DFT results

We ran HSE06 on Ni3Co2Se8 (space group C2/m, #12) and found that its max abs(m) in Ni atomic spheres is 1.23 μ_B, its max abs(m) in Co atomic spheres is 0.28 μ_B and its max abs(m) in Se atomic spheres is 0.15 μ_B.

We ran HSE06 on BaEuMgSb2 (space group Cmc21, #36) and found that its theoretical E_gap is 0.35 eV.

When C14H10Ag2N2O9 (space group C2/c, #15) is calculated with r²SCAN+rVV10, the Ag 4d PDOS per atom integrated over occupied states is 9.8, the Ag 4d-band center vs. VBM (occupied states) is -1.74 eV, the C 2p PDOS per atom integrated over occupied states is 2.6, the C 2p-band center vs. VBM (occupied states) is -4.75 eV, the O 2p PDOS per atom integrated over occupied states is 4.6 and the O 2p-band center vs. VBM (occupied states) is -3.57 eV.

When Zr3Ag (space group Pm-3n) is calculated with r2SCAN, the Zr 4d PDOS per atom integrated over occupied states is 3.1, the centroid of the occupied Zr 4d PDOS (E_F = 0) is -1.16 eV, the Ag 4d PDOS per atom integrated over occupied states is 9.6 and the centroid of the occupied Ag 4d PDOS (E_F = 0) is -5.12 eV.

When Na3UGe2Se6 (space group C2/m, #12) is calculated with r²SCAN+rVV10, the Se 4p PDOS per atom integrated over occupied states is 4.6 and the Se 4p-band center vs. VBM (occupied states) is -2.24 eV.

When SrYInBr6 (space group P-31c, #163) is calculated with r²SCAN+rVV10, the electron band mass is 1.40 mₑ.

We ran r2SCAN on NbMnCo (space group Imma, #74) and found that its average Nb Bader charge is 0.89 e, its average Mn Bader charge is -0.09 e and its average Co Bader charge is -0.80 e.

When Li3US4 (space group I4/mmm, #139) is calculated with HSE06, the theoretical E_g^dir is 2.24 eV.

We ran r²SCAN+U+rVV10 on CoSeO3·H2O (space group P21/c, #14) and found that its m*_e (∥ layers) is 38 mₑ, its m_e* (DOS) is 23 mₑ, its N_C (300 K) is 2.7e+21 cm^-3, its energy separation to the next conduction band of the same spin is 0.00 eV, its hole effective mass m_h* is 3.9 mₑ and its hole mass m_h along the layers is 2.7 mₑ.

We ran r2SCAN on BaBi2F8 (space group C2/m, #12) and found that its magnitude of e²qQ/h at the Bi site is 69.0 MHz and its highest nuclear quadrupole resonance frequency of bismuth is 11.5 MHz.

We ran r2SCAN on Li5ThP3 (space group Cmcm, #63) and found that its electronic band gap at the r2SCAN level without SOC is 0.51 eV.

We ran r²SCAN+U+rVV10 on KScCrBr6 (space group C2/c, #15) and found that its hole band mass in a direction inclined at 4° to [100] is 17 mₑ and its b-axis hole effective mass is 26 mₑ.

When BaAu2SiSe3S (space group P1, #1) is calculated with r²SCAN+rVV10, the Ba 5p PDOS per atom integrated over occupied states is 6.0, the Ba 5p-band center vs. VBM (occupied states) is -13.63 eV, the Au 5d PDOS per atom integrated over occupied states is 9.6, the Au 5d-band center vs. VBM (occupied states) is -3.70 eV, the Si 3p PDOS per atom integrated over occupied states is 2.3 and the Se 4p PDOS per atom integrated over occupied states is 4.7.

We ran r2SCAN on Zr2Ti3Ir (space group R-3m) and found that its average interband contribution to Im(ε) in the 800–2500 nm range is 44.

We ran r2SCAN on TlInF6 (space group P-31c, #163) and found that its Bader volume averaged over Tl sites is 14.8 Å³, its Bader volume averaged over In sites is 11.2 Å³ and its Bader volume averaged over F sites is 15.6 Å³.

When Na3IrBr6 (space group P21/c) is calculated with r²SCAN+rVV10, the nearest-neighbour Ir–Br distance is 2.50 Å and the nearest-neighbour Na–Br distance is 2.87 Å.

We ran r²SCAN+U on Fr2PuCl6 (space group P-3m1, #164) and found that its formation energy from the elements is -2.23 eV/atom.

When HfCo6Ga6 (space group Immm, #71) is calculated with r2SCAN, the elastic constant C11 is 264 GPa, the elastic constant C12 is 70.5 GPa, the elastic constant C13 is 117 GPa, the elastic constant C22 is 332 GPa, the elastic constant C23 is 68.6 GPa and the elastic constant C33 is 282 GPa.

We ran r2SCAN on Ba2LaRuO6 (space group R-3, #148) and found that its theoretical E_g^dir is 1.32 eV.

We ran r²SCAN+U on Zn2NiF6 (space group C2/m, #12) and found that its incompressibility is 84 GPa.

When C11H17NO2 (space group P21, #4) is calculated with r²SCAN+rVV10, the electron effective mass along b is 0.85 mₑ and the electron effective mass along the a axis is 3.5 mₑ.

We ran r2SCAN on Hf3NiZn2Al3 (space group P-62m, #189) and found that its density of states at the Fermi energy is 0.31 per eV per atom.

When Ba2AlSb2 (space group Ibam, #72) is calculated with r²SCAN+rVV10, the density of states at the Fermi energy is 0.56 per eV per atom.

When LiLa(CO3)2 (space group C2/c) is calculated with r²SCAN shifted to the HSE06 gap, the direct absorption edge (α = 1 μm⁻¹) is 7.08 eV, the theoretical energy difference ΔE (absorption onset minus band gap) is 0.16 eV, the direct absorption edge (α = 10 μm⁻¹) is 7.20 eV, the direct-transition absorption coefficient α(589 nm) is 0.00 per μm and the ideal solar cell efficiency η (thickness L = 0.5 μm, direct absorption) is 0.0 %.